Simulation summary

| crystal | system | theory | remark | result |
|---|---|---|---|---|
| clean (100)-oriented TiN surface | tetrakis(dimethylamido)zirconium adsorbed on a full inhibitor layer of acetylacetone (enol) (bound by Hacac → C5H7O2* + ½ H2; 3.4 per nm²), less one molecule per cell,, 1.78 nm² of surface per supercell | r²SCAN+rVV10 | - | shortest adsorbate–surface H–Ti distance (H of the adsorbate, Ti of the surface) 2.40 angstrom; vertical position of the precursor's Zr atom relative to the topmost non-hydrogen atom of the unperturbed layer, positive above 1.8 angstrom; net Bader charge on the adsorbed molecule 0.02 e |
| amorphous TiO$_{2}$ surface of 4.1 OH/nm² carrying the O-MoCl$_{4}$* product of the MoCl$_{5}$ step O-H* + MoCl$_{5}$ → O-MoCl$_{4}$* + HCl | H2 adsorbed, 1.46 nm² of surface per supercell | r²SCAN+rVV10 | one patch of a glass that a learned potential made | shortest adsorbate–surface H–Ti distance (H of the adsorbate, Ti of the surface) 2.66 angstrom; net Bader charge on the adsorbed molecule 0.01 e |
| clean (001) surface of C54-type TiSi$_{2}$ | tetrakis(dimethylamido)hafnium adsorbed on a full inhibitor layer of pyridine (bound by pyridine → C5H4N* + H*; 3.8 per nm²), less one molecule per cell,, 1.57 nm² of surface per supercell | r²SCAN+rVV10 | the slab has a lower form | shortest adsorbate–surface H–Ti distance (H of the adsorbate, Ti of the surface) 3.08 angstrom; vertical position of the precursor's Hf atom relative to the topmost non-hydrogen atom of the unperturbed layer, positive above 2.1 angstrom; net Bader charge on the adsorbed molecule 0.00 e |